{"compound": "L12 Pt3Ni", "space_group": "Pm-3m, #221", "system": "+4.5% [110]/[001] shear strain", "method": "MEAM (force field)", "remark": "without LO-TO splitting", "top optical phonon [cm-1]": 218}
{"compound": "YSi2", "space_group": "I4/mmm, #139", "method": "DFT-LDA", "remark": "without LO-TO splitting", "top optical phonon [cm-1]": 498}
{"compound": "Ba2ScAuO4", "space_group": "P4/mmm, #123", "method": "r2SCAN meta-GGA", "remark": "without LO-TO splitting", "top optical phonon [cm-1]": 679}
{"compound": "Ag2Zn5Al", "space_group": "I4/mmm, #139", "method": "MACE-MPA-0 (machine-learned potential)", "remark": "without LO-TO splitting", "top optical phonon [cm-1]": 214}
{"compound": "B2 RhAl", "system": "+2% [110] uniaxial strain, lateral dimensions fixed", "method": "vdW-DF-cx", "remark": "without LO-TO splitting", "top optical phonon [cm-1]": 292}
{"compound": "Mo3Ag", "space_group": "Immm, #71", "method": "EAM (force field)", "remark": "doubtful: it relaxed to a cell whose proportions differ from the given one's by over 8%; without LO-TO splitting", "top optical phonon [cm-1]": 254}
{"compound": "SrAgP", "space_group": "P-6m2, #187", "method": "DFT (PBEsol)", "remark": "without LO-TO splitting", "top optical phonon [cm-1]": 254}
{"compound": "ZrGe", "space_group": "Cmcm, #63", "system": "with the lattice vectors of ZrSi", "method": "r2SCAN meta-GGA", "remark": "without LO-TO splitting", "top optical phonon [cm-1]": 279}
{"compound": "ordered GaAlTe2.5Se0.5", "space_group": "Cm, #8", "method": "r2SCAN+D3(BJ)", "remark": "without LO-TO splitting", "top optical phonon [cm-1]": 298}
{"compound": "magnesiocoulsonite (MgV2O4)", "system": "+1.6% [001] uniaxial strain, lateral dimensions fixed", "method": "SevenNet-0 (machine-learned potential)", "remark": "not the ground state; without LO-TO splitting", "top optical phonon [cm-1]": 581}
{"compound": "FrRbAg2Te2", "space_group": "P-3m1, #164", "method": "DFT (PBEsol)", "remark": "without LO-TO splitting", "top optical phonon [cm-1]": 140}
{"compound": "TaMoS3Te", "space_group": "P3m1, #156", "system": "biaxially strained by +1% in the (0001) plane", "method": "r2SCAN+D3(BJ)", "remark": "without LO-TO splitting", "top optical phonon [cm-1]": 438}